Computed values

* amorphous InGaZnO₄ (a-InGaZnO₄), O atom (bonded to 1 Ga and 2 Zn; 2.71 Å from the defect) at interstitial H (charge -1; as H on metal; nearest metals Zn at 1.7 Å, In at 1.9 Å, Zn at 2.7 Å, In at 2.9 Å and Ga at 3.3 Å): r²SCAN (remark: such values missed their lab check; a learned potential made the glass; usually not the lowest form at this charge; includes a lasting rearrangement of the glass; the sign means little, as η is near 1) C_Q (e²qQ/h) of ¹⁷O -3.93 MHz, quadrupolar asymmetry parameter η_Q 0.95